Calculated properties

* decomposition of TaCl5* to TaCl4* + Cl* over silicon-terminated TaSi2(10-12) with preadsorbed hydrogen (13.8 atoms/nm²), lateral cell area: 1.53 nm²: optB88-vdW//rev-vdW-DF2 (remark: the same calculation in rev-vdW-DF2 missed its lab check on clean surfaces' barriers; the surface itself rearranges; it binds differently on the clean surface) ETS(covered) − ETS(clean), both relative to the gas phase 1.22 eV
* a-As2Se3, reaction As-Se + HF → As-F + H-Se of one molecule with one As-Se bond, one bond selected for low ETS, r = 2.41 Å, CN(attacked As) = 3 Se, CN(leaving Se) = 2 As, θ(As–Se–As) = 89°: r2SCAN+rVV10 (remark: this method missed its lab check on reaction energies; a learned potential made the glass) overall reaction energy from the free gas molecule and guest-free glass to the product (negative if downhill) 0.12 eV
* dissociation of adsorbed CHCCHCC into adsorbed CCCHCC and H on Al/Co-terminated CoAl(110) with 14.3 preadsorbed Al atoms per nm², lateral cell area: 0.91 nm²: harmonic transition-state theory on rev-vdW-DF2 (remark: this method missed its lab check on clean surfaces' barriers; the surface itself rearranges) log10 of the forward rate constant in s⁻¹ at 200 °C -2.9, log10 of the forward rate constant in s⁻¹ at 300 °C 0.1, log10 of the forward rate constant in s⁻¹ at 400 °C 2.2, log10 of the reverse reaction rate per site in s⁻¹ at unit coverages and 300 °C 0.7
* isolated slab with 6 metal-atom layers built from bulk P21/c ZrO2 in the (001) orientation, (2×1) slab cell, clean, 1 Ta-for-Zr and 1 N-for-O substitutions per 54 Å² surface unit cell, dopants in the subsurface cation layer (second from the surface): one-shot HSE06 on r2SCAN+rVV10 orbitals and geometries (remark: not checked against measurements; the k-mesh can miss a band edge) ionisation energy at the face closer to the dopants 8.64 eV, ionization energy at the surface far from the dopants 8.38 eV, χ (dopant-side surface) 3.57 eV, electron affinity (EA) at the face farther from the dopants 3.31 eV, calculated electronic band gap (counting any surface states) 5.1 eV
* bare InP (110) substrate, Si atom (in H2ISi; bonded to 2 H and I, and to P of the surface) of reacted SiH2I2 (split into H2ISi (on In and P) and I (on In)), surface concentration Γ = 0.68 nm⁻²: HSE06 ΔSCF on r2SCAN+rVV10 geometries (remark: not checked against measurements; other products may be lower) Si 2p3/2 CLS (reference: Si bonded to 2 H and 2 I in SiH2I2 gas) -1.78 eV
* slab model of the antipolar orthorhombic Pbca Hf0.5Zr0.5O2 (211) surface (free-standing, 5 cation layers), indexing basis (a, b, c) = (10.0, 5.2, 5.1) Å, interleaved Hf and Zr planes, ε∥ = -3% (biaxial), both faces bare: r2SCAN+rVV10 (remark: not checked against measurements) vertical distance from cation layer 1 to cation layer 2, counted from the face where the vacuum level is higher 3.041 Å, vertical distance from cation layer 2 to cation layer 3, counted from the face where the vacuum level is higher 3.025 Å, vertical distance from cation layer 3 to cation layer 4, counted from the face where the vacuum level is higher 3.033 Å, vertical distance from cation layer 4 to cation layer 5, counted from the face where the vacuum level is higher 3.086 Å
* amorphous In-Ga-Zn oxide (In:Ga:Zn = 2:3:1), O atom (bonded to 1 In, 2 Ga and 1 Zn at 1.91 to 2.42 Å), defect-free, quenched sample 4: DFT (r2SCAN) (remark: such values missed their lab check; a learned potential made the glass) ¹⁷O quadrupolar coupling constant C_Q 2.79 MHz, quadrupolar asymmetry 0.59
* perovskite CaTiO3 with 2 Gd for Ca and 1 Ca vacancy in 8 formula units, lowest arrangement found, stress-free, space group Pm: r2SCAN+rVV10 (remark: not checked against measurements; 4f levels left out) calculated electronic band gap 2.9 eV
* a shorted capacitor of tetragonal (P4mm) PbZr0.5Ti0.5O3 (001) between Pt(001) electrodes, 16 cation planes thick, ending in (Zr,Ti)O2 below and PbO above, ordered alloy, fcc Pt strained to fit the film, abrupt single-domain model, polarized away from the top interface, at the interface that the polarization points toward: r2SCAN+rVV10 (remark: not checked against measurements) surface density of contacts between the film's Zr and the electrode's Pt 12.6 per nm², shortest Zr(film)–Pt(electrode) distance 2.93 Å, average Zr–Pt contact length (Zr in the film, Pt in the electrode) 2.93 Å
* surface obtained by adding 4.0 F atoms per nm² to bare Ru(0001), recoil ejection of F from the surface, 4.32 eV primary knock-on atom F, 0.01 Å deeper than the outermost atom, 3 F–Ru bonds to the slab, directed along the normal toward vacuum, 0.76 nm² cell, 0 K, one simulation: r2SCAN molecular dynamics (remark: the fragment may still share charge with the slab where its flight was stopped) atomic-sphere-projected spin magnetic moment of the fluorine at 8.33 fs into the trajectory 0.00 μ_B, atomic-sphere-projected spin magnetic moment of the fluorine at 18.15 fs into the trajectory 0.00 μ_B, atomic-sphere-projected spin magnetic moment of the fluorine at 28.22 fs into the trajectory 0.00 μ_B, atomic-sphere-projected spin magnetic moment of the fluorine at 43.21 fs into the trajectory 0.45 μ_B, atomic-sphere-projected spin magnetic moment of the fluorine at 60.78 fs into the trajectory 0.51 μ_B
* melt-quenched amorphous InGaZnO4 (quench rate 3 K/ps), In atom (neighbours O at 2.03, 2.10, 2.12 and 2.12 Å; nearest metal Zn at 3.00 Å; 2.5 Å from the defect) at an O vacancy with one H 4.1 Å away (charge 0; as H on metal; the missing O was bonded to 1 In, 1 Ga and 1 Zn; the metals nearest to the vacant site are In at 2.2 Å, Zn at 2.3 Å, In at 2.5 Å, Zn at 2.5 Å and Zn at 3.2 Å): HSE06 on r2SCAN geometries (remark: a learned potential made the glass; the structure isn't a minimum in HSE06; it may ionize in a larger cell; this form is never the stable one in HSE06) atomic s spin population ρs in the PAW sphere 0.023 electrons, spin-up minus spin-down p occupancy of the atom's PAW sphere 0.007 electrons, on-site d spin population (PAW sphere) 0.002 electrons
* Sn substituting for Al at the Σ3 (111)[1-10] symmetric tilt grain boundary in CsCl-type RuAl, 1.62 solute atoms per nm²: PBEsol + Landauer transport (remark: the same calculation in r2SCAN missed its lab check on pure metals' clean boundaries; may not be converged) ΔRA relative to the clean boundary -0.19 fΩ m², specific resistance 1.31 fΩ m², mean electron reflection probability 64.4 %, Landauer conductance per unit area 0.4922 ×10¹⁵ S/m²
* amorphous mixed oxide of indium, gallium and zinc in the atomic proportions 10:1:1, O atom (bonded to 3 In and 1 Zn; 2.88 Å from the defect) at an O vacancy with one H 2.7 Å away (charge -1; as H on metal; the missing O was bonded to 3 In; the metals nearest to the vacant site are Ga at 1.6 Å, In at 2.1 Å, In at 2.1 Å, In at 2.2 Å and In at 3.9 Å): LAK on r2SCAN geometries (remark: such values missed their lab check; a learned potential made the glass; it may ionize in a larger cell; metals trap two of the electrons, and in HSE06 such forms are almost never as stable as charge +1) ¹⁷O quadrupolar coupling constant C_Q 2.57 MHz
* gaseous Ti(NMe2)3(SMe)⁺, doublet, cation of: tris(dimethylamido)(methanethiolato)titanium: ωB97X-D3(BJ) θ_max(N–Ti–S) 116 °
* clean (10-10) surface of wurtzite ZnO, O atom (in CH3O; bonded to C, and to 2 Zn of the surface) of the adsorbed product of the step MeOH → OMe* + H* (MeOH dissociates at a bond to H), surface concentration Γ = 0.75 nm⁻²: r2SCAN ΔSCF on r2SCAN+rVV10 geometries (remark: the product may have lower forms) EB(O 1s) (adsorbate-free surface E_vac = 0, calibrated to one experimental line) 536.03 eV, O 1s relative binding energy (substrate line set to zero) 0.56 eV, O 1s core-level shift excluding final-state screening, relative to the same line of the substrate -0.38 eV, screening component of the substrate-referenced oxygen 1s binding-energy shift 0.94 eV
* amorphous In-Ga oxide (In:Ga = 1:2), O atom (bonded to 3 Ga; 1.68 Å from the defect) at an O vacancy with one H 3.4 Å away (charge +1; as H on metal; the missing O was bonded to 1 In and 3 Ga; the metals nearest to the vacant site are Ga at 1.8 Å, Ga at 2.0 Å, Ga at 2.2 Å, In at 2.7 Å and Ga at 3.3 Å): DFT (r2SCAN) (remark: such values missed their lab check; a learned potential made the glass) ¹⁷O quadrupolar coupling constant C_Q 6.67 MHz, quadrupolar asymmetry 0.45
* α-quartz germania (No. 152), (Al(Ge)–Si(Ge)) defect complex, charge -1, C1 symmetry, local vibrational mode: the 9th highest of 11, in a phonon gap: DFT (r2SCAN) highest single-atom kinetic energy fraction of the mode among 3 O neighbors at 1.64 Å from the defect Si atom 0.25, squared amplitude of the normalised mass-weighted eigenvector on one O atom at a distance of 1.59 Å from the defect Si 0.25, mode kinetic energy fraction on O at 1.64 Å from the defect Si atom (2nd highest value among 3 such neighbors) 0.18, KE(defect Si)/KE(mode) 0.11, kinetic energy distribution (KED) fraction for the 3rd most contributing of 3 O atoms located 1.64 Å from the defect Si 0.05
* gaseous TiCl4(py), name: tetrachloro(pyridine)titanium: G0W0@ωB97X-D3(BJ)//ωB97X-D3(BJ) (remark: not checked against measurements) negative of the energy of occupied level 13 relative to vacuum, counted from the highest, degenerate levels grouped 13.9 eV, negative of the energy of occupied level 14 relative to vacuum, counted from the highest, degenerate levels grouped 14.8 eV, negative of the energy of occupied level 15 relative to vacuum, counted from the highest, degenerate levels grouped 15.4 eV, negative of the energy of occupied level 16 relative to vacuum, counted from the highest, degenerate levels grouped 15.8 eV, negative of the energy of occupied level 17 relative to vacuum, counted from the highest, degenerate levels grouped 17.0 eV, negative of the energy of occupied level 18 relative to vacuum, counted from the highest, degenerate levels grouped 17.1 eV
* amorphous oxide of In and Ga in the atomic ratio 1:5, O atom (bonded to 1 In and 3 Ga; 3.59 Å from the defect) at an O vacancy (charge +2; the missing O was bonded to 1 In and 2 Ga; nearest metals Ga at 2.5 Å, In at 2.7 Å, In at 3.4 Å, Ga at 3.6 Å and Ga at 3.7 Å): LAK on r2SCAN geometries (remark: such values missed their lab check; a learned potential made the glass; includes a lasting rearrangement of the glass) ¹⁷O quadrupolar coupling constant C_Q 3.16 MHz
* AlN(10-10) with 1 ML NH2 atop surface Al and 1 ML H atop surface N (one per site), band of the antisymmetric Al-N stretch of NH bonded to three Al (one mode per cell) at the reacting site after the step N-H* + Hf(NEtMe)4 → N-Hf(NEtMe)3* + HNEtMe, A_cell = 0.9 nm²: DFT (PBEsol) (remark: the product may have lower forms) average length of the bonds undergoing the stretching vibration 1.890 Å
* zircon-type hafnium silicate, point defect Mn(Hf), charge +2, spin 5/2, about Cs symmetry, nucleus: Si with 4 O at 1.60 to 1.64 Å, 3.51 Å from the atom with the most spin: hybrid DFT (HSE06) Voronoi atomic spin population ρ -0.017 electrons, s contribution to the site's PAW-sphere spin magnetisation -0.006 electrons, site-projected net spin of p character (PAW sphere) -0.014 electrons, integrated d spin density inside the atomic PAW sphere -0.001 electrons
* extra Cl atom at an interstitial site near the amorphous HfO2/amorphous In3GaZn2O8 interface, 0.3 Å deep in a-In3GaZn2O8 from interface 2, 1 O + 1 Zn bonded in charge state +1, 2 Hf + 1 Zn bonded in charge state -1: hybrid DFT (HSE06) (remark: one site in one model; shallow levels aren't counted; includes a wider rearrangement of the stack; the defect moves or rebonds away from this site) most stable defect charge state with the Fermi energy at the amorphous In3GaZn2O8 valence-band edge 1 e, most stable charge state when EF lies at the CBM of a-In3GaZn2O8 -1 e
* ZrN (Fm-3m), in compression along [110], other stresses relaxed: RPBE true compressive stress at 12% compression 53.6 GPa, true compressive stress at 14% compression 65.3 GPa, true compressive stress at 16% compression 77.4 GPa, true compressive stress at 18% compression 88.8 GPa, true compressive stress at 20% compression 98.6 GPa
* bare tetragonal SrTiO3(001), TiO2-ended, ordered monolayer of the alcohol C18H38O (R-OH → RO* + H*, R = octadecyl, H* on a surface anion): rev-vdW-DF2 (remark: not checked against measurements; a small difference, which magnifies errors; at one density or more, protons moved, so the layer isn't quite the equation's product) ΔE per added molecule (3.30 → 4.95 molecules/nm², ΔE < 0 favorable) -2.6 eV